Simulation summary

## Sc3O4 [Cmcm]
DFT (PBEsol) results
enthalpy of formation: -3.45 eV per atom

## Ba2Zn5Ga3 [Amm2]
DFT (r2SCAN) results
enthalpy of formation: -0.35 eV per atom

## orthorhombic Cs₂InSb₂ [Cmcm]
r2SCAN+rVV10 results
enthalpy of formation: -0.55 eV per atom

## K2CdGeTeSeS2 [Cm]
r2SCANh results
enthalpy of formation: -0.94 eV per atom

## orthorhombic Nb₂O₇Tl₂ [Ima2]
SCAN results
enthalpy of formation: -2.14 eV per atom